Computed values

CoNi₃Sn₂ intermetallic (No. 164) / r²SCAN+rVV10 / calculated band gap 0.00 eV
Hf₇P₃ (hafnium phosphide) (No. 186) / HSE / calculated band gap 0.00 eV
Cs₄RbCuSb₂ (cesium rubidium copper antimonide) (No. 166), +2% uniaxial strain along [1-100], other dimensions held / HSE / calculated band gap 1.11 eV
MgHg3Se3Te (P3m1), -1.5% biaxial strain in the (11-20) plane / HSE / calculated band gap 0.00 eV